Computed values

gas-phase reaction Si(NMe2)3(OiPr) → SiH(NMe2)3 + Me2CO; PBE0-D3(BJ) (remark: not checked against measurements); activation enthalpy at 298 K (one step): 275.8 kJ/mol; activation entropy at 298 K and 1 bar (one step): -11 J/(mol K)
the gas-phase reaction IrCl(CO)2 + H2 → IrH(CO)2 + HCl; ωB97M-V//PBE0-D3(BJ) (remark: not checked against measurements; the saddle lies below the separated products; oxidative addition wasn't searched); activation enthalpy at 298 K (one step, from separated reactants): 33.1 kJ/mol; Gibbs energy of activation at 298 K and 1 bar (one step, from separated reactants): 65 kJ/mol; Gibbs energy of activation at 500 K and 1 bar (one step, from separated reactants): 87 kJ/mol; Gibbs energy of activation at 700 K and 1 bar (one step, from separated reactants): 110 kJ/mol
gas-phase reaction BiH3 → BiH + H2; ωB97M-V//PBE0-D3(BJ) (remark: not checked against measurements; the products need a change of spin); activation enthalpy at 298 K (one step): 105.8 kJ/mol; Gibbs energy of activation at 298 K and 1 bar (one step): 103 kJ/mol; Gibbs energy of activation at 500 K and 1 bar (one step): 102 kJ/mol; Gibbs energy of activation at 700 K and 1 bar (one step): 101 kJ/mol
gas-phase reaction Co(EtCp)2 → Co + [CH3][CH2][C]1[CH][CH][CH]([CH]2[CH][CH][CH][C]2[CH2][CH3])[CH]1; PBE0-D3(BJ) (remark: the same calculation in ωB97M-V missed its lab check on main-group barriers; the saddle lies below the separated products; a ground state's spin is unsure; a bond opens before this saddle, over an unknown barrier; the products need a change of spin); activation enthalpy at 298 K (one step): 272.1 kJ/mol; activation entropy at 298 K and 1 bar (one step): -3 J/(mol K)
gas-phase reaction SiMe3(nPr) → SiHMe3 + propene; CCSD(T)//PBE0-D3(BJ) (remark: not checked against measurements); activation enthalpy at 298 K (one step): 361.3 kJ/mol
the gas-phase reaction TiCp2Cl2 + H2 → TiCp2HCl + HCl; ωB97M(2)//PBE0-D3(BJ) (remark: not checked against measurements); activation enthalpy at 298 K (one step, from separated reactants): 138.6 kJ/mol
gas-phase reaction AsCl3 + H2O → AsCl2(OH) + HCl; r²SCAN-D4//PBE0-D3(BJ) (remark: not checked against measurements; the barrier from the reactants' complex may be much higher); activation enthalpy at 298 K (one step, from separated reactants): 47.7 kJ/mol
gas-phase ligand exchange Zn(CH3)2 + Zn(C2H5)2 → Zn(C2H5)(CH3) + Zn(C2H5)(CH3); PBE0-D3(BJ)//ωB97X-D3(BJ) (remark: not checked against measurements); activation enthalpy at 298 K (from separated reactants, singlet path): 9.9 kJ/mol